Simulation summary

Formula & Case & Functional & Remark & Core-level O 1s binding-energy shift (relative to its element's mean in the defect-free film) [eV] \\
\hline
amorphous oxide with a metal composition of In:Ga:Zn = 2:1:3 & O atom (neighbours Zn at 1.96 Å (which has 4 O), In at 2.17 Å (6 O), In at 2.20 Å (6 O), In at 2.22 Å (6 O)), undefected host, quenched structure no. 1 & LAK ΔSCF on r²SCAN geometries & not checked against measurements; a learned potential made the glass & 0.19 \\